First-principles data

With r²SCAN+rVV10, we obtain for a surface Si atom (bonded to 4 Ni and Si, and to O of the adsorbate; 0.1 Å above the adsorbate-free surface's top heavy atom) beside intact adsorbed acetone on clean NiSi(010) slab (Miller indices referred to the Pnma cell with b shortest) (areal coverage of 0.89 per square nanometer) (remark: the thin slab distorts; the surface is metastable, as it has a lower form) a smallest bond length d(Si–Ni) of 2.26 Å, a longest Si–Ni bond length of 2.45 Å, a d_Si-Si of 2.57 Å and a Si–O bond length to the adsorbate of 1.66 Å.